Calculated properties

| compound | symmetry | measured | method | formation energy [eV per atom] |
|---|---|---|---|---|
| potassium oxide (K$_2$O$_2$) | Cmce | formation enthalpy = -494.1 kJ/mol (298.15 K) | SCAN | -1.22 |